Calculated properties

Ti2S3O in Amm2, +0.8% uniaxial strain along [010] by DFT-PBEsol -> density of states at the Fermi level 0.073 states/eV per atom, energy relative to the unstrained cell 0.571 meV/atom, uniaxial stress, positive in tension 1.604 GPa